Compound, Symmetry, Method, Result
tetragonal W2Rh3Zn intermetallic, No. 123, r²SCAN, reflectance at a wavelength of 450 nm 59 %; reflectance at a wavelength of 550 nm 61 %; reflectance at a wavelength of 633 nm 61 %; reflectance at a wavelength of 650 nm 61 %
orthorhombic silver chromium titanium sulfide AgCrTiS4, No. 24, r2SCAN shifted to the HSE06 gap, refractive index n (λ → ∞) 3.50; ε_∞ 12.2; n(589 nm) 3.24; birefringence in the long-wavelength limit 0.146; Δn(589 nm) 0.235; absorption threshold for vertical transitions at α = 1 μm⁻¹ 0.82 eV